Simulation summary

Q: What does rVV10 give for silicon(010) surface (C2/m, monoclinic) (H-terminated 7.7 Å slab) (remark: doubtful: it includes the strain energy of another functional's geometry)?
A: The surface energy referenced to the bulk and molecular H2 is 0.216 J/m².

Task: estimate the HSE06 result for α-tin(311) surface (H-terminated 5.9 Å slab) (remark: doubtful: it includes the strain energy of another functional's geometry).
Answer: surface energy referenced to the bulk and molecular H2 0.542 J/m²

Q: What does rMS-RPBEl give for germanium-III(100) surface (H-terminated 14.8 Å slab) (remark: doubtful: it includes the strain energy of another functional's geometry)?
A: The surface energy referenced to the bulk and molecular H2 is 0.430 J/m².

Task: estimate the PBEsol result for ordered Sn0.25Ge0.75(001) surface (Cmcm, orthorhombic) (H-terminated 4.2 Å slab).
Answer: surface energy referenced to the bulk and molecular H2 0.343 J/m²

Task: estimate the HSE06 result for SnGe2(001) surface (I41/amd, tetragonal) (H-terminated 4.5 Å slab) (remark: doubtful: it includes the strain energy of another functional's geometry).
Answer: surface energy referenced to the bulk and molecular H2 0.429 J/m²

Q: What does SevenNet-0+D3(BJ) (machine-learned potential) give for ordered Sn0.5Ge0.25Si0.25(010) surface (P21/m, monoclinic) (H-terminated 6.4 Å slab)?
A: The surface energy referenced to the bulk and molecular H2 is 0.334 J/m².

Q: What does PBEsol give for GeSi5(010) surface (P2/c, monoclinic) (H-terminated 10.9 Å slab) (remark: doubtful: the cell's symmetry or starting geometry may have kept it from a lower structure)?
A: The surface energy referenced to the bulk and molecular H2 is 0.537 J/m².

Q: What does r2SCAN give for ordered Ge0.25Si0.75(001) surface (Pmmn, orthorhombic) (H-terminated 5.5 Å slab) (remark: doubtful: the cell's symmetry or starting geometry may have kept it from a lower structure)?
A: The surface energy referenced to the bulk and molecular H2 is 0.604 J/m².

Task: estimate the r2SCAN result for the (110) surface of Ge3Si (P21/m) (10.1 Å film, hydrogen-capped).
Answer: surface energy referenced to the bulk and molecular H2 0.375 J/m²

Task: estimate the PET-OMAD-S (machine-learned potential) result for SnGe4C(100) surface (I-4m2, tetragonal) (H-terminated 3.8 Å slab).
Answer: surface energy referenced to the bulk and molecular H2 -0.010 J/m²

Task: estimate the LDA result for the (100) surface of Sn3Ge4 (C2/m) (14.1 Å film, hydrogen-capped) (remark: doubtful: it includes the strain energy of another functional's geometry).
Answer: surface energy referenced to the bulk and molecular H2 0.265 J/m²

Task: estimate the r2SCAN result for the (010) surface of Sn3Ge2Si (Cm) (4.3 Å film, hydrogen-capped).
Answer: surface energy referenced to the bulk and molecular H2 0.363 J/m²

Q: What does r2SCAN give for ordered Si0.5Ge0.25Sn0.25(010) surface (Fmm2, orthorhombic) (H-terminated 19.4 Å slab)?
A: The surface energy referenced to the bulk and molecular H2 is 0.305 J/m².

Q: What does SevenNet-0 (machine-learned potential) give for the (001) surface of SiSn (Fmmm) (16.4 Å film, hydrogen-capped)?
A: The surface energy referenced to the bulk and molecular H2 is 0.893 J/m².

Q: What does PET-OMat-S (machine-learned potential) give for Sn2SiGe3(100) surface (I-4m2, tetragonal) (H-terminated 8.4 Å slab)?
A: The surface energy referenced to the bulk and molecular H2 is 0.247 J/m².

Task: estimate the LDA result for Ge3Si2C(100) surface (I-4m2, tetragonal) (H-terminated 5.5 Å slab) (remark: doubtful: it includes the strain energy of another functional's geometry).
Answer: surface energy referenced to the bulk and molecular H2 -0.212 J/m²

Q: What does LDA give for ordered Sn0.2Ge0.4Si0.4(100) surface (C2/m, monoclinic) (H-terminated 10.1 Å slab) (remark: doubtful: it includes the strain energy of another functional's geometry)?
A: The surface energy referenced to the bulk and molecular H2 is 0.310 J/m².

Q: What does TM give for ordered Ge0.4Si0.6(001) surface (C2/c, monoclinic) (H-terminated 9.3 Å slab) (remark: doubtful: it includes the strain energy of another functional's geometry)?
A: The surface energy referenced to the bulk and molecular H2 is 0.286 J/m².